[r2SCAN] CoMnSe4 (P2/m): mean atomic volume = 19.9 Å3/atom
[r2SCAN] Ti3W2C5 (R-3m), ISPIN = 1: formation energy = -0.69 eV atom⁻¹
[r2SCAN+rVV10] Sb2Te2S (Pm): density = 5.58 g/cm3, crystal binding energy relative to isolated atoms = 2.90 eV atom⁻¹
[r2SCAN+U] NiMnO(AsO4) (C2/c): current spin polarization along the optimal direction = 0.0 %, maximal altermagnetic spin-splitting energy = 0.00 eV, average altermagnetic (AM) splitting of opposite-spin bands = 0.000 eV, energy gain of the most stable altermagnetic configuration over the lowest non-altermagnetic one = -8.5 meV per magnetic atom